Simulation summary

PBEsol run on tetragonal Sc3Y5 (P4mm, No. 99), Va_{Sc}^× center (next to 4 Sc and 8 Y), 32-atom cell, Y-rich finished: defect formation energy = 1.92 eV
r²SCAN+SOC run on tetragonal AsHfP (P4/nmm, No. 129), Zr_{Hf} center, 1 in 8 (remark: doubtful: it includes the strain energy of another functional's geometry) finished: substitutional energy = -0.32 eV
r2SCAN run on tetragonal Cu2InRh(100) surface (I-4m2, No. 119), 7.8 Å film (remark: doubtful) finished: electronic density of states near the Fermi level (within about 0.2 eV) = 0.504 states/eV per atom
optB88-vdW run on hexagonal OTi (P-62m, No. 189), Pt_{Ti} center (6-fold site), 1 in 18 (remark: doubtful: it includes the strain energy of another functional's geometry) finished: substitutional energy = 6.37 eV
PBEsol run on Gd2Ge2O7 (C2/m), S substituting for O (site 3 of 3), 1 in 21 finished: a = 7.141 Å, length of lattice vector b = 9.399 Å, c = 4.930 Å, mean distance between the dopant and the closest atom = 2.171 Å, per-atom volume change ΔV/V0 = 1.690 %
r2SCAN run on WMo5Al2 (P-4m2) finished: electronic density of states near the Fermi level (within about 0.4 eV) = 0.418 states/eV per atom
HSE06 run on rhombohedral FrO3Sb (R-3, No. 148), N_{O} center, 1 in 18 (remark: doubtful) finished: computed largest spacing between adjacent energy levels near the Fermi level = 2.849 eV
PBEsol run on tetragonal CaCoSi(100) surface (P4/nmm, No. 129), 5.8 Å film finished: electronic density of states near the Fermi level (within about 0.2 eV) = 0.641 states/eV per atom
rev-vdW-DF2 run on TiSn2S6 (R-3), sheet, 1 layer finished: ΔEf = -0.68 eV/atom
r²SCAN+D3(BJ) run on skippenite (Bi2Se2Te) (R-3m, No. 166), Zn_{Bi} center, 1 in 14 finished: substitutional energy = 0.47 eV
r2SCAN run on monoclinic C7Hf5Ta2 (C2/m, No. 12), Va_{C}^× center (site 1 of 4), 42-atom cell finished: electronic density of states near the Fermi level (within about 0.4 eV) = 0.218 states/eV per atom
HSE06 run on tetragonal AuCuIn (I4mm, No. 107) (remark: doubtful: it includes the strain energy of another functional's geometry) finished: ΔEf = -0.12 eV/atom
HISS+SOC run on monoclinic NbSe4Zr (P2/m, No. 10), 2D sheet, 1 layer finished: computed Eg = 0.00 eV
PBEsol run on cubic Ag5Y (F-43m, No. 216) finished: electronic density of states near the Fermi level (within about 0.4 eV) = 0.488 states/eV per atom
r2SCAN run on VRh3 (Pm-3m), Cr substituting for Rh, 1 in 24 finished: a = 3.774 Å, mean dopant–neighbour distance over the 12 closest atoms = 2.665 Å, per-atom volume change ΔV/V0 = -0.023 %
SOGGA11 run on monoclinic P3W2 (C2/m, No. 12), Se_{P} center (site 1 of 3), 1 in 18 finished: electronic density of states near the Fermi level (within about 0.4 eV) = 0.357 states/eV per atom